Compound  System  Functional  Remark  Fermi level, counted upwards from the conduction band minimum, at which the ion takes two electrons and parts into a neutral O vacancy and a distant ion (charge +1) [eV]
fluorine-on-oxygen substitutional defect in InGaZnO4 (amorphous)  on the O site with neighbors Ga (1.86 Å), Ga (1.90 Å), Zn (2.06 Å) and In (2.29 Å) in the pristine host  HSE06 (relaxed in HSE06)  a learned potential made the glass; not checked against measurements; one site in one model  0.46
fluorine substituting for oxygen in amorphous indium zinc oxide with In:Zn = 1:3  O site originally coordinated by three Zn at 1.98, 2.03 and 2.04 Å and one In at 2.06 Å  HISS  a learned potential made the glass; not checked against measurements; one site in one model  0.62
F on O's site in amorphous In-Ga-Zn oxide (In:Ga:Zn = 1:1:2)  at an O site originally bonded to Ga at 1.92 Å, Zn at 1.94 Å, Zn at 2.03 Å, In at 2.20 Å  HSE06 (relaxed in HSE06)  a learned potential made the glass; not checked against measurements; one site in one model  0.45
F on O's site in amorphous In-Ga-Zn oxide (In:Ga:Zn = 1:4:1)  at an O site originally bonded to Ga at 1.82 Å, Ga at 2.03 Å, Ga at 2.18 Å, In at 2.34 Å  HSE06 (relaxed in HSE06)  a learned potential made the glass; not checked against measurements; one site in one model  0.11